First-principles data

Ge vacancy near the SiO2/strained Si0.75Ge0.25(001) interface (in-plane lattice parameter of Si), 6.3 Å into the Si0.75Ge0.25 from interface 1, at a site bonded to 1 Ge + 3 Si by TASK (remark: one site in one model; the same calculation in HSE06 missed its lab check) → 0/-1 trap level above the Si0.75Ge0.25 valence band edge 0.14 eV
Si vacancy with added H near the interface of HfO2/SiO2 on Si0.75Ge0.25(001) strained to Si, 3.1 Å into the Si0.75Ge0.25 from interface 1, the upper (001) face of Si0.75Ge0.25 against SiO2 by TASK (remark: one site in one model; one charge is only metastable; an unsure charge correction; the same calculation in HSE06 missed its lab check) → +1/-4 trap level above the Si0.75Ge0.25 valence band edge -0.40 eV, -2/-3 trap level above the Si0.75Ge0.25 valence band edge -2.51 eV, -3/-4 trap level above the Si0.75Ge0.25 valence band edge -0.83 eV
interstitial H near the interface of pseudomorphic Si0.75Ge0.25 on Si(001), 6.8 Å into the Si from interface 1, bonded to 2 Si at charge +1, bonded to 1 Si at charge -1 by HISS (remark: one site in one model; a metastable level in HSE06; the same calculation in HSE06 missed its lab check) → +1/0 trap level above the Si0.75Ge0.25 valence band edge 0.90 eV, 0/-1 trap level above the Si0.75Ge0.25 valence band edge 0.64 eV